Compound & Symmetry & Method & Heat of formation [eV atom⁻¹] \\
\hline
Nb3Hf2C5 & #166 & PBEsol & -0.8 \\